DFT results

formula, symmetry, system, functional, remark, calculated bandgap [eV]
Pt4Ni5, "I4/mmm, tetragonal", "(100) surface, 15.6 Å slab", r2SCAN, -, 0.00
Mg3MnO4, I4/mmm, "(100) surface, 6.4 Å film", HSE12, not the ground state, 2.42